Simulation summary

When orthorhombic BaZn2As2 (face: (1 0 0)) is calculated with a learned potential, on slabs that it relaxed and DFT didn't, the average surface energy of the equilibrium crystal shape from slabs relaxed with a machine-learned potential rather than DFT is 0.81 J/m², the relative area of the predominant {hkl} family on the equilibrium crystal shape (ECS), from MLIP-optimized slabs without DFT reoptimization is 24 %, the flatness of the Wulff polyhedron based on surface slabs relaxed only with a machine-learned force field is 1.01, the elongation of the Wulff construction from slabs optimized with a machine learning interatomic potential but not with DFT is 1.018, the equilibrium morphology sphericity (slabs optimised by ML potential, not by DFT) is 0.96 and the proportion of the equilibrium habit covered by {100} faces, based on MLP-relaxed slabs without DFT re-relaxation is 0.00 %.

We ran r2SCAN on an AgNiPd2O6(110) slab (space group Cmmm) and found that its E_surf is 1.2 J/m².